Computed values

When Al1 Ge1 Ta4 (I422, #97) is calculated with DFT (PBEsol), the energy of formation is -0.27 eV per atom.
When the (001) surface plane of As1 Hf1 (Cmcm, #63) (17.5 Å film) is calculated with HISS, the work function is 3.19 eV.
We ran r²SCAN+rVV10 on Pt5 Rh4 (I4/mmm, #139) and found that its density of states within about 0.4 eV of the Fermi level is 1.564 states/eV per atom.
When a neutral Se-on-S antisite (site 2 of 5) in Pb5Sn2S5Se2 (Cm) (42-atom cell) is calculated with hybrid DFT (HSE06), the mean outward shift of the defect site's first shell of neighbours is 0.057 Å and the largest shift of a host atom is 0.059 Å.
We ran DFT-LDA on the (101) surface plane of Bi1 F4 Li1 (I4₁/a, #88) (14.3 Å film) and found that its electron affinity is 2.19 eV.
We ran DFT (r2SCAN) on Mg4ZnS4Te (Cm) and found that its hole mass (harmonic mean over directions) is 0.340 m_e.
When Pt substituting for Fe in fcc Fe (Fm-3m) (1 in 27) is calculated with rMGGAC, the density of states within about 0.4 eV of the Fermi level is 0.798 states/eV per atom, the spin polarisation near the Fermi level is -72.80 %, the net spin moment of the cell is 76.46 μB and the largest spin moment on one atom is 3.004 μB.
When Cu5 Ni1 (P3̄m1, #164) is calculated with hybrid DFT (HSE06) (remark: doubtful: it includes the strain energy of another functional's geometry), the energy of formation is 0.01 eV per atom.
We ran hybrid DFT (HSE06) on a neutral Ni-on-Sn antisite in FeNiSnO4 (Imma) (28-atom cell, from the pure elements) (remark: doubtful: it includes the strain energy of another functional's geometry) and found that its defect formation energy is 0.33 eV.
We ran DFT (PBEsol) on Au3 Ga4 Sr1 (P4/mmm, #123) and found that its density of states within about 0.4 eV of the Fermi level is 0.363 states/eV per atom.
We ran DFT (r2SCAN) on Zr2Pd9Ga (P4/mmm) and found that its density of states within about 0.4 eV of the Fermi level is 0.301 states/eV per atom.
We ran DFT (r2SCAN) on the (110) surface of wurtzite-derived Mg2SbN3 (Cmc21) (10.2 Å film) and found that its calculated smallest direct gap is 1.494 eV.
When platinum incorporated on the palladium sublattice in Hf1 Pd1 (Cmcm, #63) (1 in 12) is calculated with DFT (r2SCAN), the density of states within about 0.4 eV of the Fermi level is 0.578 states/eV per atom.
We ran r²SCAN+D4 on Ca2BiPO6 (Cmc21) (remark: doubtful) and found that its hole mass (harmonic mean over directions) is 8.505 m_e.
When the (010) surface of Ba2InPbP (P21/m) (9.5 Å film) is calculated with hybrid DFT (HSE06), the calculated band gap is 0.29 eV.
We ran DFT (PBEsol) on a neutral oxygen monovacancy (site 5 of 7) in Fe2 O14 P4 Pb1 (P1̄, #2) (42-atom cell, from the pure elements) (remark: not the ground state) and found that its defect formation energy is 4.05 eV.
We ran MACE-MPA-0 (machine-learned potential) on the (100) surface plane of Ba2 H1 I1 O1 (C2/m, #12) (18.2 Å film) and found that its surface energy is 0.30 J/m².
When a neutral oxygen monovacancy (4-fold site) in Nb1 O4 V1 (P6̄m2, #187) (24-atom cell) is calculated with rVV10, the mean outward shift of the defect site's first shell of neighbours is -0.117 Å and the largest shift of a host atom is 1.078 Å.
When Ag substituting for Cu in CuMnBr6 (C2/m) (1 in 4) is calculated with hybrid DFT (HSE06), the net spin moment of the cell is 14 μB and the largest spin moment on one atom is 3.652 μB.
When the (110) surface plane of Bi1 La2 Te1 (I4₁/amd, #141) (9.2 Å film) is calculated with optPBE-vdW, the density of states within about 0.2 eV of the Fermi level is 0.707 states/eV per atom.
When antimony incorporated on the silicon sublattice (site 5 of 5) in C6 Ge2 Si5 Sn3 (P1, #1) (1 in 10) is calculated with DFT (r2SCAN) (remark: doubtful: the cells may differ in a second way, such as a distortion that only some of them made, so their differences needn't come from the stated change), the density of states within about 0.4 eV of the Fermi level is 0.135 states/eV per atom.
We ran rev-vdW-DF2 on the (100) surface of Sr2InSn (P21/m) (12.5 Å film) and found that its work function is 3.20 eV.
When the (110) surface plane of Au1 Pb3 (I4̄2m, #121) (8.5 Å film) is calculated with hybrid DFT (HSE06), the work function is 3.62 eV.
When a neutral Mo vacancy (site 1 of 2) in HfNbMo2N4 (P3m1) (32-atom cell) is calculated with hybrid DFT (HSE06), the density of states within about 0.4 eV of the Fermi level is 0.304 states/eV per atom.